Rb<sub>4</sub>AcNp<sub>3</sub>O<sub>12</sub> in C2/m | r²SCAN+U | 6d-projected electron count per Np site in the occupied bands 1.7 | normalized first moment of the occupied Np 6d projected density of states about the VBM -3.57 eV | 5f-projected electron count per Np site in the occupied bands 3.6 | normalized first moment of the occupied Np 5f projected density of states about the VBM -1.88 eV | 2p-projected electron count per O site in the occupied bands 4.6 | normalized first moment of the occupied O 2p projected density of states about the VBM -2.60 eV
In<sub>9</sub>SnTe<sub>6</sub> in I4/m | r²SCAN+rVV10 | mean Bader charge on indium atoms 0.44 e | mean Bader charge on tin atoms 0.58 e | mean Bader charge on tellurium atoms -0.76 e
YCu<sub>3</sub>S<sub>3</sub> in R-3 | r²SCAN shifted to the HSE06 gap | calculated offset of the absorption onset above the band gap 0.47 eV | photon energy at which the direct absorption coefficient reaches 10 μm⁻¹ 2.92 eV | coefficient of direct absorption for 589 nm light 0.00 per μm | ideal PCE at 0.5 μm absorber thickness (direct transitions only) 7.9 %
PdPtCu<sub>4</sub> in Cmcm | r2SCAN | ΔH<sub>f</sub> -0.1 eV per atom